Within DFT-LDA, Ti₄CN₃ in C2/m, #12 is found to have a formation energy of -2.12 eV/atom.